Computed values

compound, system, theory, remark, result
"oxygen interstitial defect in a-In-Zn-O, In/Zn = 1/3", "at a site where it rests at charge 0 as a peroxide ion, with O bonded to Zn at 1.94 Å, Zn at 2.08 Å, Zn at 2.15 Å, and O bonded to Zn at 1.99 Å, Zn at 2.14 Å, Zn at 2.29 Å", HISS, "a learned potential made the glass; not checked against measurements, and a related check on crystals missed; a single hole may be bound too weakly; one site in one model; includes a lasting rearrangement of the glass; a lower form of another sort isn't counted", charge-state transition level (-/0) under the CBM -0.02 eV; charge-state transition level (2-/-) under the CBM 1.83 eV; charge-state transition level (-/0) referenced to the VBM 2.99 eV; charge-state transition level (2-/-) referenced to the VBM 1.14 eV
gaseous W(OMe), name: methoxotungsten, r2SCAN-D4//ωB97X-D3(BJ), not checked against measurements; a ground state's spin is unsure, first vertical ionization energy 6.73 eV; AIE 6.68 eV; vertical EA 0.74 eV; EA_adiab 0.89 eV